Calculated properties

Crystal  Space group  Case  Functional  Remark  Result  experiment
K3CsBr4  Im-3m, no. 229  Te_{Br}, 1 out of 16  HSE06@PBE  -  theoretical widest gap near the Fermi level 2.607 eV; theoretical gap between filled and empty levels 1.178 eV; net spin moment of the cell 1 μB; largest spin moment on one atom 0.335 μB  -
Mo3VTe8  Pm, no. 6  P_{Te} (site 4 of 8), 1 out of 16  r2SCAN  -  density of states within about 0.4 eV of the Fermi level 0.386 states/eV per atom  -
VGaGe2  P3m1, no. 156  -  PET-OMat-S (machine-learned potential)  -  energy of formation 0.11 eV per atom  -
MoTaN2  P3, no. 143  Sn_{Mo} (site 2 of 3), 1 out of 9  r2SCAN  -  substitution energy 3.31 eV  -
AlGaO3  R-3, no. 148  (0001) facet, slab thickness = 13.4 Å  HSE06@PBE  -  electron affinity 2.62 eV  -
Al3GaIn2As6  C2/m, no. 12  -  LDA  -  lattice constant a 14.19 Å; lattice constant b 3.760 Å; lattice constant c 9.092 Å  -
zinc blende aluminum nitride  -  V_{Al} (q = 0), Al-rich limit, 54-atom supercell  MACE-MPA-0 (machine-learned potential)  -  defect formation energy 8.10 eV  -
t-zirconium oxide  -  (100) facet, slab thickness = 10.8 Å  PBE  doubtful: it includes the strain energy of another functional's geometry  surface energy 1.29 J/m²  ZrO2 (tetragonal, P42/nmc): mean surface energy 0.9 J/m² (powder, nanostructure, surface enthalpy, nanocrystalline, area from XRD crystallite size, oxide melt solution calorimetry)